Calculated properties

Crystal, System, Functional, Remark, Apparent barrier (transition state vs. separated reactants) [eV], Activation barrier from the adsorbed state [eV]
clean (0001) facet of Ru, "reaction [C3H7O]* + HfCl4 → Cl* + [C3H7O]HfCl3* at a full inhibitor layer of isopropanol (bound by iPrOH → C3H7O* + ½ H2; 3.8 per nm²), less one molecule per cell,, 1.57 nm² periodic slab model", r²SCAN+rVV10, not checked against measurements; a higher saddle may lie on the way; an unconfirmed saddle, -3.20, 0.22